Calculated properties

Crystal & Space group & Case & Method & Remark & Result \\
\hline
the aqueous conversion of [Cr(C2H6NO)(H2O)4]²⁺ (octahedral, quartet, ligand bound by 1 alcohol O and 1 amine N) to [Cr(C2H7NO)(OH)(H2O)3]²⁺ (octahedral, quartet, ligand bound by 1 alcohol OH and 1 amine N, protonated at coordinated alcohol O) & - & balanced by liquid water; ligand, in any protonation state: ethanolamine & ωB97M-V/SMD//B3LYP-D4 with 12 explicit outer waters and a learned potential's vibrations & not checked against measurements; unsure by about 10 kJ/mol & standard Gibbs energy change at 25 °C 17.0 kJ/mol \\
organosilicate glass (SiCOH) with 25% of its bridges as Si-CH2-Si (Si32C16O48H32 model) & - & one HF molecule, at one cell's bottleneck, in a ring of 8 Si, 2 C and 6 O atoms, centred 2.17 Å from the nearest atom of the undisturbed glass, closest contact H to O 1.57 Å & r2SCAN on r2SCAN+rVV10 geometries & not checked against measurements; the glass is a bond-switching model & barrier to permeation (highest point of the easiest path through the glass, relative to the free gas) 0.11 eV; barrier to diffusion (highest point of the easiest path through the glass, relative to the lowest site) 0.55 eV \\
monoclinic HfO2 & P21/c & La on Hf's site next to W on Hf's site, charge +2, spin 1/2, about C1 symmetry, nucleus: O with 2 Hf at 2.04 to 2.08 Å, 1 O at 2.09 Å and 1 La at 2.36 Å, 2.09 Å from the atom with the most spin & r2SCAN on HSE06 geometries & in a test radical the isotropic part was over 25% off the all-electron value & isotropic ¹⁷O hyperfine coupling a -77.4 MHz; axial ¹⁷O hyperfine coupling b (A∥ = a + 2b) -71.0 MHz \\
α-Al2O3 & R-3c & substitutional mercury on the aluminum site, μ_tot(q = -1) = 0 μB, μ_tot(q = -2) = 1 μB & HISS & such values missed their lab check & vertical photoionization energy (electron release from charge -2) 2.75 eV; vertical emission energy if radiative (hole capture at charge -2) 6.70 eV \\
gaseous B(OiPr)3 & - & name: triisopropoxyborane & G0W0@ωB97X-D3(BJ)//ωB97X-D3(BJ) & - & binding energy of occupied level 1 (counted from the highest, with levels of like energy grouped) 10.3 eV; binding energy of occupied level 2 (counted from the highest, with levels of like energy grouped) 11.3 eV; binding energy of occupied level 3 (counted from the highest, with levels of like energy grouped) 11.7 eV; binding energy of occupied level 4 (counted from the highest, with levels of like energy grouped) 11.7 eV; binding energy of occupied level 5 (counted from the highest, with levels of like energy grouped) 12.7 eV; binding energy of occupied level 6 (counted from the highest, with levels of like energy grouped) 12.8 eV \\
C on O's site in a stack of monoclinic HfO2(001) between TiN(111) electrodes & - & mixed Hf/Ti site (2 Hf, 1 Ti), 1.4 Å from the electrode's outermost plane at interface 1, 6.3×10¹³ cm⁻² & r2SCAN meta-GGA & one site in one model; the defect moves or rebonds away from this site & number of Bader electrons that the electrode gains from the defect -0.76; length of the C atom's shortest bond, to Ti 2.080 Å; Bader charge of the C atom -2.05 e \\
conversion of adsorbed Ir(CH2CHCH2)3 and adsorbed hydrogen into adsorbed Ir(CH2CHCH2)2 and adsorbed CH3CHCH2 on Ir(100) & - & - & harmonic transition-state theory on optB88-vdW//rev-vdW-DF2 & the same calculation in rev-vdW-DF2 missed its lab check on barriers; only an estimate, as no saddle converged & log10 of the forward rate constant in s⁻¹ (200 °C, per site at unit coverages) 9.6; log10 of the forward rate constant in s⁻¹ (300 °C, per site at unit coverages) 10.1; log10 of the forward rate constant in s⁻¹ (400 °C, per site at unit coverages) 10.5; log10 of the backward rate constant in s⁻¹ (300 °C, per site at unit coverages) -20.8 \\
SiHCH3 on Si/Ti-terminated Ti5Si3(0001) & - & - & rev-vdW-DF2 & the program warned about an electronic state & shortest bond from adsorbate H to surface Ti 1.96 Å; shortest bond from adsorbate Si to surface Ti 2.46 Å; longest C-H bond length within the adsorbate 1.13 Å; C-Si bond length within the adsorbate 1.92 Å; Si-H bond length within the adsorbate 1.61 Å \\
wurtzite AlN & P6_3mc & defect pair of substitutional gallium on the aluminum site and substitutional hafnium on the aluminum site, charge 0, spin 1/2, about C1 symmetry, nucleus: Al with 4 N at 1.90 to 1.92 Å, 2.98 Å from the atom with the most spin & DD-PBE0 on HSE06 geometries & the isotropic part lacks core polarization & isotropic ²⁷Al hyperfine coupling a 8.46 MHz; axial ²⁷Al hyperfine coupling b (A∥ = a + 2b) 8.02 MHz \\
bare β-Ga2O3(010) & - & reaction Ga(acac)* + Hacac(g) → Ga(acac)2* + H* (on O) at a top Ga atom (originally bonded to 3 O), 1.37 nm² cell & HSE06-D3(BJ)//r2SCAN+rVV10 & not checked against measurements; a state may be metastable; crowded by its periodic images; the surface is metastable, as it has a lower form & reaction energy of the ligand's uptake -2.23 eV \\
INT2 structure on the aqueous-phase pathway for Sc–O scission of ScF2(H2O)-OSc(OH)2(H2O) (a molecular model of Sc2O3) by the HF2⁻ anion & - & 3 further explicit waters, etchant at 1 mol/L, a path on which the metal first binds the new group; at this point: with the bond whole and a new group other than water on the metal & ωB97M-V/SMD//B3LYP-D4 & - & Sc-O Wiberg bond order (bond to the leaving group) 0.38; intrinsic atomic orbital charge on the central Sc 1.40 e; intrinsic atomic orbital charge on the leaving O -0.87 e \\
Si–O cleavage reaction SiF3–OHf(OH)3 + F⁻ in water (hafnium silicate cluster model) & - & 3 additional explicit water molecules, 1 M etchant, associative mechanism & r2SCAN-D4/SMD//B3LYP-D4 & this method missed its lab check; the change with temperature is unreliable; the metal has fewer neighbors than in many solids, so may react far more easily than its film; the metal may hold too few waters; forms with a further bridge, which can be much lower, were left out & log10 of the Eyring rate per bond in s⁻¹ (80 °C, 1 mol/L of etchant) 7.1 \\
interstitial O near the interface of Al2O3 on Ga-terminated GaAs(001) & - & 0.5 Å into the GaAs from interface 2, the lower cation-terminated (001) face of GaAs against Al2O3, bonded to 1 As + 1 Ga at charge 0, bonded to 1 Al + 2 Ga at charge -2 & HSE06 hybrid DFT & one site in one model & net spin moment (charge state 0) 0.00 μB; length of the O atom's shortest bond, to As (charge state 0) 1.740 Å; intrinsic atomic orbital (IAO) charge of the O atom (charge state 0) -0.78 e \\
amorphous indium gallium oxide with an atomic In:Ga ratio of 3:1 & - & O atom (neighbours Ga at 1.92 Å (which has 6 O), In at 2.13 Å (6 O), In at 2.20 Å (6 O), In at 2.23 Å (5 O)), non-defective cell, melt-quench realization 6, spectrum broadened by 1 eV, photon energies calibrated using the experimental ZnO peak & r2SCAN with half a core hole & not checked against measurements; a learned potential made the glass & peak cross-section of the O K-edge absorption (1st of 4 peaks) 0.65 Mb; peak cross-section of the O K-edge absorption (2nd of 4 peaks) 0.81 Mb; peak cross-section of the O K-edge absorption (3rd of 4 peaks) 0.79 Mb; peak cross-section of the O K-edge absorption (4th of 4 peaks) 1.03 Mb \\
a-SiO2 (4.1 OH/nm²) & - & band of the Si-O stretch of OH bonded to Mo and Si (mixed with the Si-O stretch of OH bonded to Si; one mode per cell) at the reacting site before the step O-H* + O-MoOCl3* → (O)2MoOCl2* + HCl (earlier: MoOCl4 binds at O-H and loses Cl as HCl), cell area 1.5 nm² & DFT (PBEsol) & such values missed their lab check in r2SCAN+rVV10; one small patch, and a learned potential made the glass & harmonic wavenumber 879 cm-1 \\
amorphous indium gallium oxide with an atomic In:Ga ratio of 2:1 & - & O atom (bonded to 2 In and 1 Ga; 3.78 Å from the defect) at an O vacancy (charge 0; the missing O was bonded to 2 In and 2 Ga; nearest metals In at 1.8 Å, Ga at 1.8 Å, In at 2.1 Å, Ga at 2.3 Å and Ga at 3.7 Å) & HSE06 on r2SCAN geometries & such values missed their lab check; a learned potential made the glass & quadrupole coupling C_Q of ¹⁷O 4.26 MHz \\
Ru & P6_3/mmc & cleavage along a (0001) plane doped with Co at Ru sites, 3.95 Co atoms/nm² (1 per 4 primitive surface cells), charge-neutral supercell, cleaved between atomic layers 2.13 Å apart & RPBE on rescaled r2SCAN geometries & not checked against measurements; may be of another magnetic state & relaxed work of separation (both faces together) 4.71 J/m² \\
hydrolysis of the Si–Ge bond in the SiGe cluster model Si(GeH3)(OH)2-GeH3 by H2O in aqueous solution & - & 1 extra explicit H2O, pure water with no added etchant, direct, adduct-free & B3LYP-D4/C-PCM & this method missed its lab check; ωB97M-V's barriers for Ge and SiGe are far above those from measured etch rates & Gibbs energy rise at 25 °C (between the two points that set ωB97M-V's barrier) 100.9 kJ/mol \\
conversion of one adsorbed N2H4 to 2 adsorbed NH2 species on the molybdenum (321) surface precovered by C6H6 at an areal density of 1.2 per nm² & - & surface cell area 1.67 nm² & RPBE//rev-vdW-DF2 & not checked against measurements & reaction energy (each species adsorbed separately) -3.55 eV \\
clean Si(111)(2×2), adatom–rest-atom model & - & C atom (bonded to 3 H and Si; C-Si 1.85 Å; one of 2 alike) of intact adsorbed SiMe3(NMe2), areal coverage of 0.65 per square nanometer & PBEsol ΔSCF on r2SCAN+rVV10 geometries & not checked against measurements; the real surface's full reconstruction is left out & core-level C 1s binding-energy shift (relative to C bonded to 3 H and Si in gaseous SiMe3(NMe2)) 0.02 eV \\
amorphous indium zinc oxide with an atomic In:Zn ratio of 5:1 & - & In atom (bonded to 5 O at 2.04 to 2.18 Å), defect-free, melt-quenched sample 6 & LAK on r2SCAN geometries & such values missed their lab check, which had only other elements; a learned potential made the glass & quadrupole coupling C_Q of ¹¹⁵In -224 MHz \\
β-Si3N4(0001) surface with 6.0 NH2/nm² and 6.0 NH/nm² & - & reaction B-N-H* + SiH2Cl2 → B-N-SiH2Cl* + HCl (next cycle's ligand exchange; following N-H* + BCl3 → N-BCl2* + HCl and then N-BCl2* + NH3 → N-BCl(NH2)* + HCl and then N-BCl(NH2)* + NH3 → N-B(NH2)2* + HCl; the grafted B is bonded to one NH of the surface), 1.50 nm² supercell & r2SCAN+rVV10 & - & highest occupied level of the slab (before the step, relative to vacuum) -4.30 eV; lowest unoccupied level of the slab (before the step, relative to vacuum) -0.56 eV; highest occupied level of the slab (after the step, with any gaseous product gone, relative to vacuum) -5.24 eV; lowest unoccupied level of the slab (after the step, with any gaseous product gone, relative to vacuum) -1.21 eV \\
amorphous gallium zinc oxide with an atomic Ga:Zn ratio of 1:2 & - & O atom (bonded to 2 Ga and 1 Zn; 3.25 Å from the defect) at an O vacancy with one H 3.9 Å away (charge -1; as H on metal; the missing O was bonded to 4 Zn; the metals nearest to the vacant site are Zn at 1.6 Å, Zn at 1.8 Å, Zn at 1.9 Å, Zn at 2.1 Å and Zn at 2.9 Å) & r2SCAN meta-GGA & not checked against measurements; a learned potential made the glass; it may ionize in a larger cell; metals trap two of the electrons, and in HSE06 such forms are almost never as stable as charge +1; without the cell's charged background, about 0.2 eV higher per unit of positive charge; with the core hole its sign may differ & initial-state O 1s binding-energy shift (relative to its element's mean in the defect-free film) -0.14 eV; initial-state O 1s binding-energy shift (relative to the same atom without the defect) 0.21 eV \\
reaction Ti(CH3)2Cp2(g) + SiHCl3(g) + 5 H2(g) → TiSi(s) + 6 C2H4(g) + 3 HCl(g) & - & - & CCSD(T) with measured sublimation enthalpies and rev-vdW-DF2's formation energy of the solid & - & reaction enthalpy at 298 K 3.32 eV \\